Compound & Symmetry & experiment & Theory & Remark & Formation enthalpy [eV per atom] \\
\hline
GeBiInTe$_{4}$ & P2, #3 & - & GGA-PBEsol & doubtful: it includes the strain energy of another functional's geometry & -0.08 \\
EuGe2-type CaSi2 & P-3m1 & CaSi2 (R-3m): formation enthalpy -151.04 kJ/mol & PET-OMat-S (machine-learned potential) & - & -0.36 \\
magnesium aluminum antimonide Mg$_{14}$AlSb & P$\bar{6}$m2, #187 & - & PET-MAD-S 1.6 (machine-learned potential) & - & -0.03 \\
dysprosium cobalt carbide Dy$_{2}$CoC$_{4}$ & Ibam, #72 & - & GGA-PBE & - & -0.28 \\
lithium tantalum niobium oxide Li$_{2}$TaNbO$_{6}$ & R$\bar{3}$, #148 & - & DFT-LDA & doubtful: it includes the strain energy of another functional's geometry & -3.02 \\
Zr3Ge3N8 & C2 & - & PET-MAD-S 1.6 (machine-learned potential) & - & -0.86 \\
Sr2HfPbO6 & C2/m & - & GGA-PBEsol & - & -2.66 \\
Sm-Ni-Cd compound SmNiCd$_{4}$ & Cmcm, #63 & - & GGA-PBE & - & -0.21 \\